## copper (Cu) (Fm-3m), W-Cl complex formed by replacing two Cu atoms with one W and one Cl, 108-site supercell, 3.96 Å apart, on lattice sites 3.57 Å apart, sharing no host neighbours
RPBE on rescaled r2SCAN geometries results
remark: the same calculation in r2SCAN missed its lab check on indium's pairs in Cu and Ag
binding energy of the complex (positive if association is favoured): -0.073 eV

## isolated Rh atom on defective free-standing ML 1H-MoSe2 (one V_Se, upper Se sublayer)
r2SCAN+rVV10 results
remark: this method missed its lab check
binding energy at the global-minimum site with respect to the free atom, positive if bound: 4.82 eV
energy at the penetration transition state, referenced to the free atom: -1.53 eV
energy relative to bulk Rh at its deepest site: 0.96 eV
energy at the through-sheet saddle point with respect to bulk rhodium: 4.26 eV
energy relative to an adatom on the pristine sheet at its deepest site: -2.13 eV
energy change from an adatom on the pristine sheet to the transition state for crossing the sheet: 1.17 eV

## Ti single atom on defective free-standing 1H-WS2 monolayer with a seven-atom vacancy (1 W + its 6 S neighbours)
r2SCAN+rVV10 results
remark: this method missed its lab check; includes a lasting relaxation of the sheet; the empty opening is metastable
binding energy at the global-minimum site with respect to the free atom, positive if bound: 7.21 eV
energy at the penetration transition state, referenced to the free atom: -7.06 eV
energy relative to bulk Ti at its deepest site: -2.34 eV
energy at the through-sheet saddle point with respect to bulk titanium: -2.19 eV
energy relative to an adatom on the pristine sheet at its deepest site: -5.34 eV
energy change from an adatom on the pristine sheet to the transition state for crossing the sheet: -5.19 eV

## NiSi (Pnma), Al-O pair (Al on Si's site and O off-centre on a vacant Ni site), MnP type structure, 96-site supercell
RPBE on rescaled r2SCAN geometries results
remark: not checked against measurements; may include binding to the vacancy beside O
E_bind for the most energetically favourable geometry found (positive if bound): 0.600 eV

## one Sn atom on free-standing monolayer 1H-MoS2 with one Mo vacancy
RPBE on r2SCAN+rVV10 geometries results
remark: the same calculation in r2SCAN+rVV10 missed its lab check
binding energy at the global-minimum site with respect to the free atom, positive if bound: 4.23 eV
energy at the penetration transition state, referenced to the free atom: -2.61 eV
energy relative to an adatom on the pristine sheet at its deepest site: -3.59 eV
energy change from an adatom on the pristine sheet to the transition state for crossing the sheet: -1.98 eV

## single Na atom on unsupported monolayer hexagonal BN with a six-atom ring hole passivated by 6 H, one per rim atom
r2SCAN+rVV10 results
remark: this method missed its lab check
binding energy at the global-minimum site with respect to the free atom, positive if bound: 0.17 eV
energy at the penetration transition state, referenced to the free atom: 0.95 eV
energy relative to bulk Na at its deepest site: 0.96 eV
energy at the through-sheet saddle point with respect to bulk sodium: 2.08 eV
energy relative to an adatom on the pristine sheet at its deepest site: -0.03 eV
energy change from an adatom on the pristine sheet to the transition state for crossing the sheet: 1.09 eV

## Rh single atom + V_S(top) in free-standing 1T-HfS2 monolayer
RPBE on r2SCAN+rVV10 geometries results
remark: the same calculation in r2SCAN+rVV10 missed its lab check; may not be converged
binding energy at the global-minimum site with respect to the free atom, positive if bound: 4.61 eV
energy at the penetration transition state, referenced to the free atom: -2.99 eV
energy relative to an adatom on the pristine sheet at its deepest site: -1.00 eV
energy change from an adatom on the pristine sheet to the transition state for crossing the sheet: 0.63 eV

## one Ni atom on free-standing pristine monolayer 1T-HfSe2
r2SCAN+rVV10 results
remark: this method missed its lab check
binding energy at the global-minimum site with respect to the free atom, positive if bound: 4.00 eV
energy relative to bulk Ni at its deepest site: 0.85 eV